{"compound": "ZrNb", "space_group": "R-3m", "method": "PET-OMAD-S (machine-learned potential)", "energy of formation [eV/atom]": 0.23}
{"compound": "orthorhombic CsMnOF3", "space_group": "Pbam", "method": "PBE+U", "volume [Å³/atom]": 17.6}
{"compound": "hexagonal ScVPSb", "space_group": "P63mc", "system": "+1.12% [0001]/[11-20] shear strain", "method": "PBE", "remark": "doubtful", "density of states within about 0.2 eV of the Fermi level [states/eV per atom]": 0.336}
{"compound": "ZnZrI6", "space_group": "R3", "system": "+4.5% shear strain between [11-20] and [1-100]", "method": "GLLB-SC", "hole mass (harmonic mean over directions) [m_e]": 0.737}